First-principles data

zinc selenide (110)/germanium(110) / r2SCAN+rVV10 with HSE06 band edges / valence band lineup (ZnSe measured from Ge) -1.55 eV [measured: the interface of Ge with ZnSe: valence band offset = 1.52 eV (Ge's edge is the higher)]
tetragonal lead titanate (100)/molybdenum diselenide (0001) / r2SCAN+rVV10 with HSE06 band edges / valence band lineup (PbTiO3 measured from MoSe2) -0.61 eV / conduction band lineup (PbTiO3 measured from MoSe2) 0.85 eV
Fd-3m Si(110) on F-43m ZnS(110) / r2SCAN+rVV10 with HSE06 band edges / valence band lineup (Si measured from ZnS) 1.69 eV / conduction band lineup (Si measured from ZnS) -0.60 eV [measured: the interface of Si with ZnS: valence band offset = 0.7 eV (in size, (111) face)]
I-42d MgGeP2(101) on R-3m CuAlO2(01-12) / r2SCAN+rVV10 with HSE06 band edges / valence band lineup (MgGeP2 measured from CuAlO2) 1.07 eV / conduction band lineup (MgGeP2 measured from CuAlO2) -0.35 eV
sodium magnesium fluoride (101)/KLaO2(10-14) / r2SCAN+rVV10 with HSE06 band edges / valence band lineup (NaMgF3 measured from KLaO2) -3.36 eV / conduction band lineup (NaMgF3 measured from KLaO2) 1.12 eV
GST(0001)/yttrium oxyfluoride (0001) / r2SCAN+rVV10 with HSE06 band edges / valence band lineup (Ge2Sb2Te5 measured from YOF) 2.83 eV / conduction band lineup (Ge2Sb2Te5 measured from YOF) -3.50 eV
copper aluminum diselenide (110)/silicon(110) / r2SCAN+rVV10 with dielectric-dependent hybrid r2SCAN band edges (remark: not checked against measurements) / valence band lineup (CuAlSe2 measured from Si) -0.84 eV / conduction band lineup (CuAlSe2 measured from Si) 0.61 eV
I-42d AgGaS2(101) on I-42d CuAlSe2(101) / r2SCAN+rVV10 (remark: not checked against measurements) / valence band lineup (AgGaS2 measured from CuAlSe2) -0.76 eV / conduction band lineup (AgGaS2 measured from CuAlSe2) -0.70 eV
gadolinium titanate (110)/barium magnesium fluoride (010) / r2SCAN+rVV10 with HSE06 band edges (remark: 4f levels left out) / valence band lineup (Gd2Ti2O7 measured from BaMgF4) 2.48 eV / conduction band lineup (Gd2Ti2O7 measured from BaMgF4) -2.49 eV
silver gallium selenide (103)/silver indium selenide (103) / HSE (remark: not checked against measurements) / valence band lineup (AgGaSe2 measured from AgInSe2) -0.01 eV / conduction band lineup (AgGaSe2 measured from AgInSe2) 0.50 eV
AlGaAs2(112) [zincblende (110)]/zinc tin arsenide (110), coincidence cell 3 / r2SCAN+rVV10 (remark: not checked against measurements) / valence band lineup (AlGaAs2 measured from ZnSnAs2) -0.43 eV / conduction band lineup (AlGaAs2 measured from ZnSnAs2) 0.67 eV
calcium hexafluoroplatinate (01-12)/magnesium germanide (110) / r2SCAN+rVV10 with HSE06 band edges / valence band lineup (CaPtF6 measured from Mg2Ge) -3.54 eV / conduction band lineup (CaPtF6 measured from Mg2Ge) 0.68 eV
molybdenum diselenide (0001)/Mg4Ta2O9(0001) / r2SCAN+rVV10 with HSE06 band edges / valence band lineup (MoSe2 measured from Mg4Ta2O9) 0.93 eV / conduction band lineup (MoSe2 measured from Mg4Ta2O9) -3.55 eV
magnesium phosphide (100)/tetragonal barium titanate (100) / r2SCAN+rVV10 with HSE06 band edges / valence band lineup (Mg3P2 measured from BaTiO3) 2.76 eV / conduction band lineup (Mg3P2 measured from BaTiO3) 1.71 eV
terbium nitride (100)/tellurium dioxide (100) / r2SCAN+rVV10 with HSE06 band edges (remark: 4f levels left out) / valence band lineup (TbN measured from TeO2) 2.03 eV / conduction band lineup (TbN measured from TeO2) -1.36 eV
SrCaGe(001)/Mg2PN3(100) / r2SCAN+rVV10 with HSE06 band edges / valence band lineup (SrCaGe measured from Mg2PN3) 2.36 eV / conduction band lineup (SrCaGe measured from Mg2PN3) -1.93 eV
rhombohedral barium titanate (11-20)/boron arsenide (110) / r2SCAN+rVV10 with HSE06 band edges / valence band lineup (BaTiO3 measured from BAs) -3.57 eV / conduction band lineup (BaTiO3 measured from BAs) -1.66 eV
gallium arsenate (0001)/trigonal praseodymium(III) oxide (0001) / r2SCAN+rVV10 with HSE06 band edges (remark: 4f levels left out) / valence band lineup (GaAsO4 measured from Pr2O3) -1.91 eV / conduction band lineup (GaAsO4 measured from Pr2O3) -1.80 eV
tellurium(10-10)/Ba2Bi2O5(100) / r2SCAN+rVV10 with HSE06 band edges / valence band lineup (Te measured from Ba2Bi2O5) 1.89 eV / conduction band lineup (Te measured from Ba2Bi2O5) -0.43 eV
AlGaAs2(112) [zincblende (110)]/cubic lanthanum oxide (110) / r2SCAN+rVV10 with HSE06 band edges / valence band lineup (AlGaAs2 measured from La2O3) 2.82 eV / conduction band lineup (AlGaAs2 measured from La2O3) -0.34 eV
lead selenide (100)/calcium magnesium nitride (0001) / r2SCAN+rVV10 with HSE06 band edges / valence band lineup (PbSe measured from CaMg2N2) 0.20 eV
Zn2PN3(100)/tetragonal hafnium oxide (100) / r2SCAN+rVV10 with HSE06 band edges / valence band lineup (Zn2PN3 measured from HfO2) 1.65 eV / conduction band lineup (Zn2PN3 measured from HfO2) -0.44 eV
cadmium tin arsenide (100)/magnesium germanium arsenide (001) / r2SCAN+rVV10 with dielectric-dependent hybrid r2SCAN band edges (remark: not checked against measurements) / valence band lineup (CdSnAs2 measured from MgGeAs2) 0.30 eV / conduction band lineup (CdSnAs2 measured from MgGeAs2) -1.19 eV
copper indium diselenide (110)/zinc tin arsenide (110) / r2SCAN+rVV10 (remark: not checked against measurements) / valence band lineup (CuInSe2 measured from ZnSnAs2) 0.01 eV / conduction band lineup (CuInSe2 measured from ZnSnAs2) -0.26 eV
hafnium silicate (100)/copper indium oxide (01-12) / r2SCAN+rVV10 with HSE06 band edges / valence band lineup (HfSiO4 measured from CuInO2) -2.23 eV / conduction band lineup (HfSiO4 measured from CuInO2) 3.38 eV
germanium(110)/AlGaAs2(100) [zincblende (110)] / r2SCAN+rVV10 (remark: not checked against measurements) / valence band lineup (Ge measured from AlGaAs2) 0.91 eV / conduction band lineup (Ge measured from AlGaAs2) -0.10 eV
magnesium tantalate (101)/dysprosium chloride (010) / r2SCAN+rVV10 with HSE06 band edges (remark: 4f levels left out) / valence band lineup (MgTa2O6 measured from DyCl3) 0.93 eV / conduction band lineup (MgTa2O6 measured from DyCl3) 0.59 eV
SiGe(110)/thorium oxyselenide (001) / r2SCAN+rVV10 with HSE06 band edges / valence band lineup (SiGe measured from ThOSe) 1.49 eV / conduction band lineup (SiGe measured from ThOSe) 1.19 eV
manganese(II) fluoride (100)/yttrium scandate (001) / r2SCAN+rVV10 with HSE06 band edges / valence band lineup (MnF2 measured from YScO3) 0.69 eV / conduction band lineup (MnF2 measured from YScO3) -0.79 eV
aluminum arsenide (110)/InGaAs2(100) [zincblende (110)], coincidence cell 3 / HSE (remark: this method missed its lab check) / valence band lineup (AlAs measured from InGaAs2) -0.71 eV / conduction band lineup (AlAs measured from InGaAs2) 0.68 eV
antimony selenide (100)/lithium sulfide (110) / r2SCAN+rVV10 with HSE06 band edges / valence band lineup (Sb2Se3 measured from Li2S) 0.91 eV / conduction band lineup (Sb2Se3 measured from Li2S) -2.07 eV
CaZn2P2(0001)/hexaindium heptasulfide (101) / r2SCAN+rVV10 with HSE06 band edges / valence band lineup (CaZn2P2 measured from In6S7) 0.37 eV / conduction band lineup (CaZn2P2 measured from In6S7) 1.16 eV